First-principles data

surface reaction C$_2$H$_4$_ads → CH$_2$CH_ads + H_ads on single-crystal Ir(100) | rev-vdW-DF2 (remark: this method missed its lab check) | forward activation barrier from the adsorbed reactant: 0.29 eV | E$_a$,app (from the gas-phase reactant): -1.39 eV
the reaction Rh(cod)(Cp)* → Rh(cyclo[CCHCHCHCH])(cod)* + H* on Rh(211) precovered with 7.3 CO per nm², 1.78 nm² cell, cod: 1,5-cyclooctadiene | optB88-vdW//rev-vdW-DF2 (remark: the same calculation in rev-vdW-DF2 missed its lab check on clean surfaces' barriers; an adsorbate's ring lies on the surface, and has nearly left its metal) | forward activation barrier from the adsorbed reactant: 1.28 eV
bond-breaking step that turns adsorbed CH$_3$O into adsorbed CH$_3$ plus oxygen adatom on Al/Ru-terminated RuAl(110) | optB88-vdW//rev-vdW-DF2 (remark: the same calculation in rev-vdW-DF2 missed its lab check) | forward activation barrier from the adsorbed reactant: 1.14 eV
CH$_2$CH* fragmentation step giving CH$_2$* + CH* on a Ti$_5$Si$_3$(0001) slab with an Si/Ti mixed termination | RPBE//rev-vdW-DF2 (remark: the program warned about an electronic state) | forward activation barrier from the adsorbed reactant: 1.02 eV
reaction SiH$_2$I$_2$* → SiHI$_2$* + H* on Si-terminated Mo$_3$Si(110) precovered with 3.7 PF$_3$ per nm², slab area 1.35 × 10⁻¹⁴ cm² per cell | rev-vdW-DF2 (remark: this method missed its lab check on clean surfaces' barriers; the layer rearranges into a higher form than its reference, and a lower one may exist; the saddle is mainly another motion than the bond's breaking) | forward activation barrier from the adsorbed reactant: 0.00 eV | E$_a$,app (from the gas-phase reactant): -0.97 eV | coverage-induced shift of the transition-state energy from its clean-surface value, both relative to the gas phase: 0.80 eV
cyclo[C(CH$_2$CH$_3$)(SiH$_3$)CHCHCHCH]* → EtCp* + SiH$_3$* on Co/Si-terminated CoSi$_2$(110) | RPBE//rev-vdW-DF2 (remark: a lower path, on which other bonds change too, may exist; it probably has a faster way to split) | forward activation barrier from the adsorbed reactant: 2.43 eV | E$_a$,app (from the gas-phase reactant): 2.27 eV
the reaction CH3CH(CH3)OH* → CH3CH(CH2)OH* + H* on Ru(0001) precovered with 2.9 CH2CHCH2 per nm², 1.02 nm² cell | optB88-vdW//rev-vdW-DF2 (remark: the same calculation in rev-vdW-DF2 missed its lab check on clean surfaces' barriers) | forward activation barrier from the adsorbed reactant: 0.95 eV
the reaction CuI* → Cu* + I* on Al-terminated θ-CuAl2(001) precovered with 21.9 Cu per nm², 1.46 nm² cell | optB88-vdW//rev-vdW-DF2 (remark: the same calculation in rev-vdW-DF2 missed its lab check on clean surfaces' barriers; the surface itself rearranges; the layer rearranges into a lower form than its reference; an adsorbed state may be short-lived; it may split as it lands; the layer has a lower arrangement that the search missed; the barrier may be far too high, as the path may not begin at the reactant's lowest pose; counts from the reactant's rearranged layer; the top may be too high, as its layer is in a higher form than the reactant's; the layer is metastable; the top lies below the separated reactants or products) | forward activation barrier from the adsorbed reactant: 0.61 eV